Calculated properties

| formula | space group | case | method | remark | total spin moment ms of the cell [μ_B] | maximum local spin moment [μ_B] |
|---|---|---|---|---|---|---|
| MnPdO4 | P21/c | neutral O vacancy (next to 2 Mn and 1 Pd), 36-atom cell | LC-ωPBE | doubtful: a reported test of magnetic order or of stability may not show what is said of it | 0.000 | 3.555 |
| SrPdF6 | R-3 | neutral F vacancy, 32-atom cell | r2SCAN+D3(BJ)-ATM | - | 1 | 0.615 |